Calculated properties

Crystal, Symmetry, Case, Functional, Remark, Result
Ca₅As₃, "P6₃/mcm, no. 193", (10-12) slab, "PET-MAD, on structures that it relaxed and DFT didn't", "on (10−12), N next to Ca, H to As and Ca", "dissociation barrier of adsorbed NH₃ (MLIP, on MLIP-relaxed structures) 0.80 eV; transition-state energy for NH₃ dissociation (MLIP energies and geometries) -0.16 eV"
YZrCN, "P4/mmm, no. 123", (110) slab, "PET-MAD, on structures that it relaxed and DFT didn't", "on (110), nearest to C and Zr", "dissociation barrier of adsorbed NH₃ (MLIP, on MLIP-relaxed structures) 0.71 eV; transition-state energy for NH₃ dissociation (MLIP energies and geometries) -0.05 eV; dissociative adsorption energy of NH₃ with fragments on neighboring sites, relaxed and evaluated with a machine-learned potential -0.52 eV"